Simulation summary

first TS of the aqueous WO$_{2}$(OH)-OWO$_{2}$OH + H$_{3}$PO$_{4}$ reaction (W-O bond breaking, cluster model of WO$_{3}$), 2 further explicit waters, etchant at 1 mol/L, a path on which the metal first binds the new group; at this point: W-O forms by B3LYP-D4/C-PCM -> W–O_LG distance (LG: leaving group) 1.839 Å, unsigned wavenumber of the imaginary mode 60 1/cm, d(W–O) of the forming bond 2.996 Å, angle between the forming bond and the leaving-group bond 79 degrees